compound	functional	remark	thermochemical threshold energy at 0 K [eV]
gas-phase dissociative ionization e⁻ + PtCpMe3 → PtCpMe2 + CH3⁺ + 2 e⁻	ωB97M-V//ωB97X-D3(BJ)	not checked against measurements	11.94
gas-phase dissociative electron attachment e⁻ + MnCp(C2H4)(CO)2 → Mn(C2H4)(CO)2 + Cp⁻	B2GP-PLYP-D3(BJ)//ωB97X-D3(BJ)	not checked against measurements; the double hybrid and the other functionals disagree; spin-contaminated	3.32